Calculated properties

K–Re pair (neutral atoms, isolated), for the lowest state found, signed by the polarity of the rhenium end; scalar-relativistic r2SCAN; dipole moment μ at an interatomic distance of 1.3 Å: 0.12 D; dipole moment μ at an interatomic distance of 1.4 Å: -0.37 D; dipole moment μ at an interatomic distance of 1.5 Å: -1.03 D; dipole moment μ at an interatomic distance of 1.6 Å: -1.75 D; dipole moment μ at an interatomic distance of 1.8 Å: -3.22 D; dipole moment μ at an interatomic distance of 2 Å: -5.78 D
gaseous [SbBr3]2; PBE0-D3(BJ); magnitude of the dipole moment: 1.38 D; highest occupied molecular orbital eigenvalue, ε$_{HOMO}$: -8.06 eV; calculated HOMO–LUMO gap: 5.53 eV; ZPVE: 13.1 kJ mol⁻¹; S°_298: 576 J/(mol K); ω of the strongest IR band (harmonic): 247 1/cm
Ar–Ba pair (neutral atoms, isolated), for the lowest state found, signed by the polarity of the barium end; scalar-relativistic r2SCAN; dipole moment μ at an interatomic distance of 0.6 Å: -3.16 D; dipole moment μ at an interatomic distance of 0.7 Å: -0.66 D; dipole moment μ at an interatomic distance of 0.8 Å: 0.72 D; dipole moment μ at an interatomic distance of 0.9 Å: 0.73 D; dipole moment μ at an interatomic distance of 1 Å: 1.90 D; dipole moment μ at an interatomic distance of 1.1 Å: 2.48 D
gaseous [BMe2(SMe)]2; PBE0-D3(BJ); magnitude of the dipole moment: 2.89 D; highest occupied molecular orbital eigenvalue, ε$_{HOMO}$: -7.09 eV; calculated HOMO–LUMO gap: 6.66 eV; ZPVE: 622.5 kJ mol⁻¹; S°_298: 493 J/(mol K); ω of the strongest IR band (harmonic): 1018 1/cm
gaseous Si(allyl)Cl3, name: (allyl)trichlorosilane; ωB97M-V without VV10//ωB97X-D3(BJ); net dipole moment: 1.74 D
gaseous Ru(SiH2Cl)(C2H5)CpCl(CO); ωB97X-D3(BJ); net dipole moment: 5.40 D
gaseous GaBr3(PH3); PBE0-D3(BJ); magnitude of the dipole moment: 5.49 D; highest occupied molecular orbital eigenvalue, ε$_{HOMO}$: -8.02 eV; calculated HOMO–LUMO gap: 6.44 eV; ZPVE: 77.8 kJ mol⁻¹; S°_298: 427 J/(mol K); ω of the strongest IR band (harmonic): 315 1/cm
gaseous GeMe3(NC4H8), name: trimethyl(pyrrolidino)germane; ωB97M-V without VV10//ωB97X-D3(BJ); net dipole moment: 0.53 D
gaseous Mo(CO)3; PBE0-D3(BJ); magnitude of the dipole moment: 6.35 D; highest occupied molecular orbital eigenvalue, ε$_{HOMO}$: -6.49 eV; calculated HOMO–LUMO gap: 4.13 eV; ZPVE: 66.9 kJ mol⁻¹; S°_298: 348 J/(mol K); ω of the strongest IR band (harmonic): 1985 1/cm
gaseous W(NtBu), name: (tert-butylimido)tungsten; ωB97M-V without VV10//ωB97X-D3(BJ); net dipole moment: 0.77 D
gaseous AlCl2(OSiMe3); PBE0-D3(BJ); magnitude of the dipole moment: 1.88 D; highest occupied molecular orbital eigenvalue, ε$_{HOMO}$: -8.33 eV; calculated HOMO–LUMO gap: 7.21 eV; ZPVE: 312.6 kJ mol⁻¹; S°_298: 480 J/(mol K); ω of the strongest IR band (harmonic): 1096 1/cm
gaseous SnF4(NH3); PBE0-D3(BJ); magnitude of the dipole moment: 6.66 D; highest occupied molecular orbital eigenvalue, ε$_{HOMO}$: -10.73 eV; calculated HOMO–LUMO gap: 8.61 eV; ZPVE: 123.9 kJ mol⁻¹; S°_298: 383 J/(mol K); ω of the strongest IR band (harmonic): 665 1/cm
gaseous TeMe2; PBE0-D3(BJ); magnitude of the dipole moment: 1.35 D; highest occupied molecular orbital eigenvalue, ε$_{HOMO}$: -5.67 eV; calculated HOMO–LUMO gap: 5.10 eV; ZPVE: 191.9 kJ mol⁻¹; S°_298: 313 J/(mol K); ω of the strongest IR band (harmonic): 1459 1/cm
gaseous SnMe3(OSiH3); PBE0-D3(BJ); magnitude of the dipole moment: 2.94 D; highest occupied molecular orbital eigenvalue, ε$_{HOMO}$: -7.70 eV; calculated HOMO–LUMO gap: 7.16 eV; ZPVE: 359.2 kJ mol⁻¹; S°_298: 475 J/(mol K); ω of the strongest IR band (harmonic): 1004 1/cm
H–Ir pair (neutral atoms, isolated), for the lowest state found, signed by the polarity of the iridium end; scalar-relativistic r2SCAN; dipole moment μ at an interatomic distance of 0.07 Å: -0.03 D; dipole moment μ at an interatomic distance of 0.1 Å: -0.03 D; dipole moment μ at an interatomic distance of 0.125 Å: -0.03 D; dipole moment μ at an interatomic distance of 0.15 Å: -0.03 D; dipole moment μ at an interatomic distance of 0.2 Å: -0.01 D; dipole moment μ at an interatomic distance of 0.25 Å: 0.02 D
an isolated pair of neutral Co and Cu atoms, lowest electronic state found, positive if the Cu end is positive; scalar-relativistic r2SCAN; dipole moment μ at an interatomic distance of 0.6 Å: -0.56 D; dipole moment μ at an interatomic distance of 0.7 Å: -0.76 D; dipole moment μ at an interatomic distance of 0.8 Å: -1.47 D; dipole moment μ at an interatomic distance of 0.9 Å: -0.27 D; dipole moment μ at an interatomic distance of 1 Å: -1.99 D; dipole moment μ at an interatomic distance of 1.1 Å: -1.97 D
gaseous AlC13H27O2, the monomer of Al2(C5H9O2)2(C4H9)4 (C5H9O2 has SMILES [O-]CC1CCCO1, C4H9 has SMILES [CH2-]C(C)C), from the crystal with space group P-1, 1 formula unit per primitive cell; rev-vdW-DF2; permanent electric dipole moment (μ): 5.76 D
gaseous Ga(tBu)3; PBE0-D3(BJ); magnitude of the dipole moment: 0.10 D; highest occupied molecular orbital eigenvalue, ε$_{HOMO}$: -6.30 eV; calculated HOMO–LUMO gap: 5.49 eV; ZPVE: 951.9 kJ mol⁻¹; S°_298: 569 J/(mol K); ω of the strongest IR band (harmonic): 2995 1/cm
Ti–As pair (neutral atoms, isolated), for the lowest state found, signed by the polarity of the arsenic end; scalar-relativistic r2SCAN; dipole moment μ at an interatomic distance of 1.2 Å: -1.80 D; dipole moment μ at an interatomic distance of 1.3 Å: 0.35 D; dipole moment μ at an interatomic distance of 1.4 Å: -0.65 D; dipole moment μ at an interatomic distance of 1.5 Å: -1.46 D; dipole moment μ at an interatomic distance of 1.6 Å: -2.08 D; dipole moment μ at an interatomic distance of 1.8 Å: -3.90 D
gaseous [La(NEtMe)3]2; PBE0-D3(BJ); magnitude of the dipole moment: 1.02 D; highest occupied molecular orbital eigenvalue, ε$_{HOMO}$: -5.18 eV; calculated HOMO–LUMO gap: 4.65 eV; ZPVE: 1713.6 kJ mol⁻¹; S°_298: 1025 J/(mol K); ω of the strongest IR band (harmonic): 2928 1/cm
gaseous WH(CH3O)Cp2; ωB97X-D3(BJ); net dipole moment: 2.31 D
gaseous InBr3(NCMe), NCMe: acetonitrile; PBE0-D3(BJ); magnitude of the dipole moment: 9.12 D; highest occupied molecular orbital eigenvalue, ε$_{HOMO}$: -7.83 eV; calculated HOMO–LUMO gap: 6.14 eV; ZPVE: 128.4 kJ mol⁻¹; S°_298: 476 J/(mol K); ω of the strongest IR band (harmonic): 2435 1/cm
gaseous FeCpMe(CO)2; PBE0-D3(BJ); magnitude of the dipole moment: 2.85 D; highest occupied molecular orbital eigenvalue, ε$_{HOMO}$: -6.81 eV; calculated HOMO–LUMO gap: 6.23 eV; ZPVE: 368.3 kJ mol⁻¹; S°_298: 422 J/(mol K); ω of the strongest IR band (harmonic): 2082 1/cm
gaseous TeCl(OMe), name: chloro(methoxo)tellurium; ωB97M-V without VV10//ωB97X-D3(BJ); net dipole moment: 1.89 D
gaseous Hf(OMe)4; PBE0-D3(BJ); magnitude of the dipole moment: 0.06 D; highest occupied molecular orbital eigenvalue, ε$_{HOMO}$: -7.51 eV; calculated HOMO–LUMO gap: 7.24 eV; ZPVE: 433.2 kJ mol⁻¹; S°_298: 530 J/(mol K); ω of the strongest IR band (harmonic): 1229 1/cm
P–Os pair (neutral atoms, isolated), for the lowest state found, signed by the polarity of the osmium end; scalar-relativistic r2SCAN; dipole moment μ at an interatomic distance of 0.25 Å: -2.42 D; dipole moment μ at an interatomic distance of 0.3 Å: -3.69 D; dipole moment μ at an interatomic distance of 0.35 Å: -3.93 D; dipole moment μ at an interatomic distance of 0.4 Å: -3.02 D; dipole moment μ at an interatomic distance of 0.45 Å: -2.31 D; dipole moment μ at an interatomic distance of 0.5 Å: -1.94 D
an isolated pair of neutral Nb and Lu atoms, lowest electronic state found, positive if the Lu end is positive; scalar-relativistic r2SCAN; dipole moment μ at an interatomic distance of 1.4 Å: -0.02 D; dipole moment μ at an interatomic distance of 1.5 Å: 0.30 D; dipole moment μ at an interatomic distance of 1.6 Å: 0.61 D; dipole moment μ at an interatomic distance of 1.8 Å: 1.02 D; dipole moment μ at an interatomic distance of 2 Å: -0.19 D; dipole moment μ at an interatomic distance of 2.2 Å: -0.10 D
gaseous VCl3(NMe2); PBE0-D3(BJ); magnitude of the dipole moment: 4.50 D; highest occupied molecular orbital eigenvalue, ε$_{HOMO}$: -7.41 eV; calculated HOMO–LUMO gap: 3.83 eV; ZPVE: 226.5 kJ mol⁻¹; S°_298: 439 J/(mol K); ω of the strongest IR band (harmonic): 490 1/cm
Be–Cl pair (neutral atoms, isolated), for the lowest state found, signed by the polarity of the chlorine end; scalar-relativistic r2SCAN; dipole moment μ at an interatomic distance of 1.3 Å: 1.09 D; dipole moment μ at an interatomic distance of 1.4 Å: 0.79 D; dipole moment μ at an interatomic distance of 1.5 Å: 0.44 D
gaseous SiF3(OtBu), name: (tert-butoxy)trifluorosilane; ωB97M-V without VV10//ωB97X-D3(BJ); net dipole moment: 3.12 D
B–I pair (neutral atoms, isolated), for the lowest state found, signed by the polarity of the iodine end; scalar-relativistic r2SCAN (remark: the basis may hold a barely bound electron too tightly); dipole moment μ at an interatomic distance of 0.15 Å: -3.17 D
gaseous C12H28O4Si (SMILES CC(C)O[Si](OC(C)C)(OC(C)C)OC(C)C), from the crystal with space group I41/a, 2 formula units per primitive cell; rev-vdW-DF2; permanent electric dipole moment (μ): 0.00 D; lowest harmonic frequency ω$_{min}$: 20 1/cm; d$_{avg}$(Si–O): 1.640 Å